DFT results

NaIn₂Br₃ [Immm, orthorhombic]; BLYP (remark: without LO-TO splitting); ω_max(Γ) 115 cm⁻¹
V2NiSi2 [P4/mbm], on the lattice of Ti2NiSi2; r2SCAN; average distance from each atom to its closest neighbor 2.403 angstrom; average V-site bond length (15 nearest neighbors) 2.859 angstrom
TaNb₂Mn [Immm, orthorhombic], in the unit cell of HfNb₂Mn; PBEsol; lowest zone-center optical phonon frequency (negative if imaginary) 131.8 cm⁻¹
NbTa₂W₃ [P2/m, monoclinic]; r2SCAN; electron-phonon coupling parameter 0.466; electronic mean free path at T = 300 K 9.576 nm
YIn₃GaN₅ [R3m, rhombohedral]; r2SCAN+rVV10; formation energy from the elements -0.49 eV/atom
RbMgAgTe₂ [I4̄m2, tetragonal]; PET-OMat-S (machine-learned potential); elastic stiffness coefficient c44 5.26 GPa; Poisson's ratio ν_H in the Hill approximation 0.314; longitudinal acoustic velocity (polycrystalline average) 2.512 km s⁻¹; isotropic aggregate V_S 1.308 km s⁻¹; θ_D from elastic constants 135.8 K
CsSrSb [P4/nmm]; PBEsol (remark: doubtful); direction-averaged hole mass m_h (harmonic mean) 0.946 mₑ
CaSc₂Ni₃ [P4/mmm, tetragonal]; PET-OMat-S (machine-learned potential); lowest zone-center optical phonon frequency (negative if imaginary) 77.00 cm⁻¹
In₄GaPAs₄ [R3m, rhombohedral], (0001) in-plane biaxial strain of +1.5%; PET-OMat-S (machine-learned potential) (remark: without LO-TO splitting); ω_max(Γ) 320 cm⁻¹
CuZnAs [Cmcm, orthorhombic]; r2SCAN+rVV10; D(E) averaged from about 0.2 eV below to about 0.2 eV above E_F 0.325 states/eV per atom
SiSn [P6̄m2, hexagonal]; HSE06; calculated minimum vertical band gap 0.689 eV
CsRbNa₂Ti₂O₆ [Amm2, orthorhombic]; PBEsol; bulk modulus B_0 63 GPa